Task: estimate the r²SCAN+rVV10 result for the band of the antisymmetric Rh-O stretch of O bonded to C and three Rh (mixed with the skeletal bend at Rh bonded to O and 9 Rh; 2 modes per cell) at the reacting site before the step OMe* → O* + CH3* (earlier: OMe is adsorbed alone) on bare Rh(111) (1.0 nm² cell).
Answer: average bond length for the stretching mode 2.125 Å, Cartesian interatomic force constant along the bond 4.7 eV/Å² and proportion of the band due to the named motion 64 %

Q: What does RPBE give for HfC (Fm-3m) (in tension along [111], other stresses relaxed)?
A: The true tensile stress σ at ε = 15% is 53.0 GPa.

Task: estimate the HSE06 on r²SCAN+rVV10 geometries result for tetragonal (P42/nmc) Hf₀.₅Zr₀.₅O₂:Zn with Zn at a cation-site fraction of 3.12% and compensating V_O at an O-site fraction of 1.56% (film constrained in plane to the (111) net of the polar phase, biaxially strained by +2%, own lowest-energy orientation, alloy modeled by one Zr₁₆Hf₁₅ZnO₆₃ SQS) (remark: the same calculation in r2SCAN+rVV10 missed its lab check; the tetragonal cell is distorted, and is tetragonal only on average).
Answer: film energy relative to the polar orthorhombic phase (Pca2_1) film 12.6 meV per formula unit

Q: What does HSE06 ΔSCF on r²SCAN+rVV10 geometries give for a surface O atom (bonded to 2 Ti, and to Hf of the adsorbate; 1.1 Å below the adsorbate-free surface's top heavy atom) beside intact adsorbed Hf(OMe)4 on OH-terminated anatase TiO₂(001) (4.7 terminal OH nm⁻²) (at a coverage of 0.78/nm²) (remark: its lab check passed, but had no case like this; the real surface's full reconstruction is left out)?
A: The O 1s binding energy (referenced to the vacuum level of the adsorbate-free surface, calibrated to one measured line) is 536.40 eV and the XPS chemical shift of O 1s from the substrate component is 0.64 eV.

Q: What does HSE06-D3(BJ) on r²SCAN+rVV10 geometries give for one B atom on free-standing monolayer h-BN with a four-atom hole (one N and its three neighbours) (where it lands) (remark: bonds of the sheet break open)?
A: The M_tot (spin) is 3 μB and the computed Γ-point energy gap Eg in a supercell with 68 sheet atoms is 1.54 eV.

Q: What does ωB97M-V//r²SCAN+rVV10 give for the reaction MnBr* + Cl* + HBr(g) → MnBr2* + HCl(g) at a top Mn atom (originally bonded to 5 Cl) on MnCl2(10-14) (1.58 nm² cell) (remark: not checked against measurements)?
A: The reaction energy for uptake of the ligand is -0.11 eV.

Q: What does r²SCAN+rVV10 give for a surface O atom (bonded to Si, and to Al of the adsorbate; 0.1 Å above the adsorbate-free surface's top heavy atom) beside the adsorbed product of the step O-H* + AlMe2(OiPr) → O-AlMe(OiPr)* + CH4 on OH-terminated amorphous SiO₂ (4.1 OH nm⁻²) (at a coverage of 0.69/nm²) (remark: one small patch, and a learned potential made the glass; the surface is metastable, as it has a lower form; the product may have lower forms)?
A: The d_O-Si is 1.57 Å and the substrate–adsorbate bond distance d(O–Al) is 1.73 Å.

Q: What does r²SCAN+rVV10 give for a Si atom (in Cl3Si; bonded to 3 Cl, and to Ge of the surface) of reacted SiCl4 (split into Cl3Si (on Ge) and Cl (on Si)) on bare Si₀.₅Ge₀.₅(100) slab with surface dimers buckled in a p(2 × 2) pattern (at a coverage of 0.82/nm²) (remark: one random arrangement of the alloy; other products may be lower)?
A: The shortest Si–Cl bond length is 2.04 Å, the largest bond length d(Si–Cl) is 2.06 Å, the Si(adsorbate)-Ge(surface) bond distance is 2.35 Å and the height z (z = 0 at the top heavy atom of the adsorbate-free surface) is 1.7 Å.

Task: estimate the RPBE on r²SCAN geometries result for dissolved Fe in MoP (P-6m2) (rich limits set by the pure elements or spontaneous vacancies, ignoring other compounds) (remark: the same calculation in r2SCAN missed its lab check).
Answer: equilibrium Ea for Mo-vacancy-assisted diffusion from the ground-state site, Mo-rich 5.66 eV and equilibrium Ea for Mo-vacancy-assisted diffusion from the ground-state site, P-rich 4.41 eV

Q: What does G0W0@ωB97X-D3(BJ)//ωB97X-D3(BJ) give for gaseous Sn(allyl)Cl3 (name: (allyl)trichlorotin) (remark: not checked against measurements)?
A: The binding energy of occupied level 8, counted from the highest, with levels of like energy grouped is 15.6 eV, the binding energy of occupied level 9, counted from the highest, with levels of like energy grouped is 16.8 eV, the binding energy of occupied level 10, counted from the highest, with levels of like energy grouped is 17.0 eV, the binding energy of occupied level 11, counted from the highest, with levels of like energy grouped is 19.4 eV, the binding energy of occupied level 12, counted from the highest, with levels of like energy grouped is 22.8 eV and the binding energy of occupied level 13, counted from the highest, with levels of like energy grouped is 24.8 eV.

Task: estimate the PW6B95-D3(BJ)//ωB97X-D3(BJ) result for RuCl₄ + CH₃CH(CH₃)OH → Ru(CH₃CH(CH₃)O)Cl₃ + HCl (protonolysis, gas phase) (remark: the same calculation in ωB97M-V missed its lab check on transition metals' reaction enthalpies; a ground state's spin is unsure).
Answer: 298 K reaction enthalpy 12.2 kJ/mol

Task: estimate the r2SCAN result for diffusion of the pair of substitutional Si and a vacancy on Al sites along the (211) twin boundary in θ-CuAl2 (remark: not checked against measurements; a lower path may exist).
Answer: ΔEm ([01-1]) 0.84 eV, migration barrier in the plane, perpendicular to [01-1] 0.84 eV, lowest-direction migration energy relative to bulk 0.09 eV and migration barrier in the easiest direction minus the bulk's, plus the segregation energy -0.52 eV